Simulation summary

r2SCAN0 predicts that a gold dopant on a palladium site in Cs2PdH2 (space group Pnnm) (sublattice concentration 1/6) (remark: doubtful) has a net magnetic moment of the simulation cell (spin only) of 0.500 μ_B and a maximum local spin moment of 0.018 μ_B. r2SCAN gives a neutral missing nickel atom (14-fold site) in SrNi6P2 (space group P4/mmm) (36-atom supercell) (remark: doubtful) a net magnetic moment of the simulation cell (spin only) of 6.952 μ_B. r2SCAN+D3(BJ) predicts that a neutral missing bromine atom in Li2PdBr6 (space group P-31m) (27-atom supercell) has a net magnetic moment of the simulation cell (spin only) of 1 μ_B and a maximum local spin moment of 0.446 μ_B. PBEsol predicts that K substituting for Sr (5-fold site) in Sr3Sn2O7 (space group Cmcm) (1 in 12) (remark: doubtful: the moment doesn't fit the electron count, so bands are partly filled on this k-mesh) has a net magnetic moment of the simulation cell (spin only) of 0.552 μ_B and a maximum local spin moment of 0.059 μ_B. LDA predicts that a germanium dopant on an arsenic site in a sheet of AsP (x_Ge = 6.25%) has a net magnetic moment of the simulation cell (spin only) of 1 μ_B and a maximum local spin moment of 0.446 μ_B. LDA predicts that a neutral missing phosphorus atom (site 2 of 4) in Ga3Al3P4As2 (space group Cm) (36-atom supercell) (remark: doubtful) has a net magnetic moment of the simulation cell (spin only) of 0.000 μ_B and a maximum local spin moment of 0.000 μ_B. LDA predicts that neutral lithium on the ruthenium site in Li2MgRuO4 (space group P2/m) (32-atom supercell) (remark: doubtful: the moment doesn't fit the electron count, so bands are partly filled on this k-mesh) has a net magnetic moment of the simulation cell (spin only) of 8.511 μ_B and a maximum local spin moment of 1.739 μ_B. PBEsol predicts that Ti substituting for Y in Y6MoO12 (space group R-3) (1 in 12) has a net magnetic moment of the simulation cell (spin only) of 1 μ_B. LDA predicts that In substituting for Ge (site 3 of 3) in PbGe4O9 (space group C2) (1 in 8) (remark: doubtful) has a net magnetic moment of the simulation cell (spin only) of 0.457 μ_B and a maximum local spin moment of 0.089 μ_B. PBEsol predicts that a vanadium dopant on a silicon site in SiN2 (space group Pa-3) (sublattice concentration 1/16) has a net magnetic moment of the simulation cell (spin only) of 1 μ_B and a maximum local spin moment of 0.804 μ_B. r2SCAN+D3(BJ)-ATM predicts that Rh substituting for Ga (site 1 of 2) in GaSe (space group P-6m2) (1 in 16) (remark: doubtful) has a net magnetic moment of the simulation cell (spin only) of 0.222 μ_B and a maximum local spin moment of 0.150 μ_B. PBEsol predicts that a neutral H vacancy (site 1 of 4) in KH8N3 (space group C2221) (48-atom cell) has a net magnetic moment of the simulation cell (spin only) of 1 μ_B and a maximum local spin moment of 0.295 μ_B.